PbRh6Ge in P-6m2, #187
functional: DFT (PBEsol)
mean density of states in a window of roughly ±0.2 eV centred on E_F: 0.849 states/eV per atom

HfTaNb2C4 in Cmmm, at 4.5 GPa
functional: DFT (r2SCAN)
mean density of states in a window of roughly ±0.2 eV centred on E_F: 0.307 states/eV per atom

Ni2SeS in P-6m2, #187
functional: rSCAN
remark: doubtful: the average over energy may be far from the value at the Fermi level itself, and can even change the other way
mean density of states in a window of roughly ±0.2 eV centred on E_F: 0.640 states/eV per atom

GdSeS in P4/nmm, #129, [100]–[001] shear strain: +1.12%
functional: DFT (PBE)
remark: doubtful
mean density of states in a window of roughly ±0.2 eV centred on E_F: 0.350 states/eV per atom
spin polarization near E_F: -50.66 %

Ti in Im-3m
functional: AM05
mean density of states in a window of roughly ±0.2 eV centred on E_F: 2.205 states/eV per atom
average Fermi velocity: 3.093 10⁵ m/s

Ru4MoNb3 in Pmmm, #47, under an applied pressure of 5 GPa
functional: DFT (r2SCAN)
mean density of states in a window of roughly ±0.2 eV centred on E_F: 1.065 states/eV per atom

VZrC2 in C2/m, #12, uniaxial [100] strain of -0.8%
functional: DFT (PBE)
mean density of states in a window of roughly ±0.2 eV centred on E_F: 0.457 states/eV per atom
strain energy: 0.762 meV atom⁻¹
σ (uniaxial, tension positive): -2.551 GPa

TiTaMo4 in P2/m
functional: DFT (LDA)
mean density of states in a window of roughly ±0.2 eV centred on E_F: 0.715 states/eV per atom

VS2, two-dimensional (2D) nanosheet, in-plane ε_xx = ε_yy = +1.6%
functional: DFT (r2SCAN)
remark: doubtful: a missing or small moment may come from starting with too little spin, or none
mean density of states in a window of roughly ±0.2 eV centred on E_F: 0.830 states/eV per atom
strain energy: 5.264 meV atom⁻¹
avg. in-plane σ_2D (tension > 0): 1.756 N/m

alpha-MoB2 in P6/mmm
functional: SCAN
mean density of states in a window of roughly ±0.2 eV centred on E_F: 0.474 states/eV per atom
average Fermi velocity: 6.762 10⁵ m/s

ReNbS2Se2 in R3m, #160, +3% (0001) biaxial strain
functional: DFT (LDA)
remark: doubtful: the average over energy may be far from the value at the Fermi level itself, and can even change the other way
mean density of states in a window of roughly ±0.2 eV centred on E_F: 0.655 states/eV per atom

Sb2RuFeO6 in R3, #146
functional: RPBE
mean density of states in a window of roughly ±0.2 eV centred on E_F: 0.642 states/eV per atom
spin polarization near E_F: 30.35 %
largest local magnetic moment (spin contribution): 3.646 Bohr magnetons